First-principles data

## CoGe$_{2}$LaMn (I$\bar{4}$m2)
DFT (PBEsol) results
remark: not the ground state
density of states within about 0.2 eV of the Fermi level: 0.862 states/eV per atom
spin polarisation near the Fermi level: -19.20 %
largest spin moment on one atom: 2.564 μB

## B2 CoFe (Pm$\bar{3}$m)
DFT (PBE) results
density of states within about 0.2 eV of the Fermi level: 0.720 states/eV per atom
mean Fermi velocity: 3.845 10⁵ m/s
spin polarisation near the Fermi level: -56.51 %
largest spin moment on one atom: 2.785 μB
observed: ordered moment = 2.9 μB (for Fe, ordered alloy, neutron diffraction and magnetometer)

## HfSi$_{4}$V (Amm2), sheared by +4.5% between the [100] and [010] axes
DFT (PBE) results
density of states within about 0.2 eV of the Fermi level: 0.585 states/eV per atom
energy relative to the unstrained cell: 9.245 meV/atom
shear stress: 4.538 GPa

## AuCdLiSn (F$\bar{4}$3m)
DFT (PBEsol) results
density of states within about 0.2 eV of the Fermi level: 0.253 states/eV per atom
mean Fermi velocity: 10.15 10⁵ m/s
shear modulus (Hill average): 10.88 GPa
Young's modulus (Hill average): 31.10 GPa
elastic constant C11: 75.14 GPa
elastic constant C12: 72.65 GPa

## HfTe2 (P-3m1)
r2SCAN meta-GGA results
density of states within about 0.2 eV of the Fermi level: 0.225 states/eV per atom
mean Fermi velocity: 4.693 10⁵ m/s

## PdPtSi$_{2}$ (Pmn2$_{1}$), [100] axis strained uniaxially by +2.4%
r2SCAN+rVV10 results
density of states within about 0.2 eV of the Fermi level: 0.209 states/eV per atom

## Al$_{4}$Pt$_{3}$ (C2/m)
r2SCAN meta-GGA results
density of states within about 0.2 eV of the Fermi level: 0.361 states/eV per atom

## ordered Sn$_{0.5}$Ge$_{0.5}$ (Imm2), [010] axis strained uniaxially by +2.4%
DFT (PBEsol) results
density of states within about 0.2 eV of the Fermi level: 0.100 states/eV per atom
energy relative to the unstrained cell: 3.567 meV/atom
uniaxial stress, positive in tension: 1.684 GPa

## CNNbTi (P4/mmm)
DFT (PBE) results
density of states within about 0.2 eV of the Fermi level: 0.378 states/eV per atom
mean Fermi velocity: 7.242 10⁵ m/s

## silver telluride (Ag$_{2}$Te) (Cmce)
DFT (PBEsol) results
density of states within about 0.2 eV of the Fermi level: 0.115 states/eV per atom
shear modulus (Hill average): 11.15 GPa
Young's modulus (Hill average): 31.72 GPa
energy relative to the P21/c structure: 61.78 meV/atom
Poisson's ratio (Hill average): 0.423
longitudinal speed of sound in a polycrystal: 3.150 km/s

## CuO$_{4}$Sn$_{3}$ (P4mm)
DFT (PBEsol) results
density of states within about 0.2 eV of the Fermi level: 0.221 states/eV per atom

## LaRu$_{3}$Si$_{2}$ (P6/mmm), +2% isotropic strain within the (10$\bar{1}$0) plane
PBE+SOC results
density of states within about 0.2 eV of the Fermi level: 0.988 states/eV per atom

## AgAu$_{2}$In$_{2}$ (P3m1), under 6 GPa
DFT-LDA results
density of states within about 0.2 eV of the Fermi level: 0.343 states/eV per atom

## FeO$_{6}$Sr$_{2}$Ti (P4/mmm)
DFT (PBE) results
density of states within about 0.2 eV of the Fermi level: 0.259 states/eV per atom
spin polarisation near the Fermi level: -71.74 %
largest spin moment on one atom: 2.399 μB

## MoN$_{2}$V (P6$_{3}$/mmc), +0.8% isotropic strain within the (0001) plane
LAK results
density of states within about 0.2 eV of the Fermi level: 0.284 states/eV per atom

## WMo2 (C2/m), +3.6% shear strain between [010] and [001]
r2SCAN meta-GGA results
density of states within about 0.2 eV of the Fermi level: 0.496 states/eV per atom
energy relative to the unstrained cell: 9.835 meV/atom
shear stress: 5.530 GPa

## OSTa (Pmn2$_{1}$)
DFT (PBE) results
density of states within about 0.2 eV of the Fermi level: 0.512 states/eV per atom

## CaIn$_{2}$Si$_{2}$ (P4mm), [001] axis strained uniaxially by +1%
PBE+D3(BJ) results
density of states within about 0.2 eV of the Fermi level: 0.166 states/eV per atom
energy relative to the unstrained cell: 0.461 meV/atom
uniaxial stress, positive in tension: 0.536 GPa

## hexagonal close-packed ruthenium, -1.5% isotropic strain within the (10$\bar{1}$0) plane
r2SCAN meta-GGA results
density of states within about 0.2 eV of the Fermi level: 0.755 states/eV per atom
mean Fermi velocity: 6.857 10⁵ m/s
energy relative to the unstrained cell: 14.82 meV/atom
mean in-plane stress, positive in tension: -11.65 GPa

## LaBiTi2O6 (P4/mmm), at 8 GPa
LAK results
density of states within about 0.2 eV of the Fermi level: 0.615 states/eV per atom

## Ge$_{2}$Ru$_{3}$ (P$\bar{6}$m2)
DFT-LDA results
remark: doubtful: the average over energy may be far from the value at the Fermi level itself, and can even change the other way
density of states within about 0.2 eV of the Fermi level: 1.166 states/eV per atom

## CdGa2Bi2 (Cmmm)
DFT (PBE) results
density of states within about 0.2 eV of the Fermi level: 0.479 states/eV per atom

## VSe2, sheet, +1% biaxial strain in its plane
DFT (PBE) results
remark: not the ground state
density of states within about 0.2 eV of the Fermi level: 0.483 states/eV per atom
spin polarisation near the Fermi level: -8.10 %
largest spin moment on one atom: 0.759 μB
energy relative to the unstrained cell: 1.355 meV/atom
mean in-plane stress, positive in tension: 0.718 N/m

## Hf$_{3}$Ir (P6$_{3}$/mmc), under 5 GPa
rSCAN results
density of states within about 0.2 eV of the Fermi level: 0.997 states/eV per atom

## RuCoNiSi6 (I4mm), at 6 GPa
DFT (PBEsol) results
density of states within about 0.2 eV of the Fermi level: 0.339 states/eV per atom

## NbO$_{6}$Zr$_{2}$ (P$\bar{3}$m1), +3.6% isotropic strain within the (0001) plane
r2SCAN meta-GGA results
remark: doubtful: the average over energy may be far from the value at the Fermi level itself, and can even change the other way
density of states within about 0.2 eV of the Fermi level: 0.667 states/eV per atom

## SiC (P3m1)
vdW-DF-cx results
density of states within about 0.2 eV of the Fermi level: 0.168 states/eV per atom

## AlCNbTi (P$\bar{3}$m1)
DFT (PBE) results
density of states within about 0.2 eV of the Fermi level: 0.314 states/eV per atom

## Pt$_{3}$Ru$_{7}$ (Amm2), [001] axis strained uniaxially by -2.4%
DFT (PBEsol) results
density of states within about 0.2 eV of the Fermi level: 1.012 states/eV per atom
energy relative to the unstrained cell: 11.73 meV/atom
uniaxial stress, positive in tension: -11.39 GPa

## marcasite-type cobalt diantimonide
WC results
density of states within about 0.2 eV of the Fermi level: 0.311 states/eV per atom

## CTaW (C2/m), -2.4% isotropic strain within the (001) plane
DFT (PBE) results
density of states within about 0.2 eV of the Fermi level: 0.347 states/eV per atom
energy relative to the unstrained cell: 32.20 meV/atom
mean in-plane stress, positive in tension: -16.35 GPa

## Ga2NP (R3m), -2.4% uniaxial strain along [0001], other dimensions held
DFT-LDA results
density of states within about 0.2 eV of the Fermi level: 0.064 states/eV per atom
energy relative to the unstrained cell: 7.127 meV/atom
uniaxial stress, positive in tension: -6.501 GPa